Calculated properties

Within ωB97X-D3(BJ), the gas-phase reaction WCl5 + cyclo[OSiH2OSiH2OSiH2] → W(OSiH2OSiH2OSiH2Cl)Cl4 (second reactant: a molecular model of a siloxane ring of three Si; surface modeled: silica) (remark: the new group bends back onto the metal, which a surface may not allow; the bond is only partly broken in the product) is found to have a Hirshfeld charge at the W center of the product of 0.53 e and a net atomic charge on the product's reaction-site Si from Hirshfeld population analysis of 0.44 e. the gas-phase oxidative addition WCp2 + CH4 → WH(CH3)Cp2 was studied in ωB97X-D3(BJ), where its Hirshfeld charge at the W center of the product equals 0.25 e.